Simulation summary

- bare tetragonal W2N(001), of the β-Mo2N type, ordered monolayer of the amine C4H11N (R-NH2 → RNH2*, R = butyl), 5.46 molecules per nm², 1 per cell: optB88-vdW on rev-vdW-DF2 geometries (remark: not checked against measurements; the uncoated surface has a lower, rebuilt form) energy change per molecule on reaction of the gas with the uncoated surface (negative if energy is released) -1.68 eV
- 2×1 reconstruction of Si(100) with one H at each end of every dimer, ordered monolayer of the alkene C9H10 (Si-H* + R-CH=CH2 → Si-CH2CH2R*, R = benzyl), 3.38 molecules per nm², 2 per cell: r²SCAN+rVV10 on rev-vdW-DF2 geometries (remark: not checked against measurements) energy change per molecule on reaction of the gas with the uncoated surface (negative if energy is released) -1.90 eV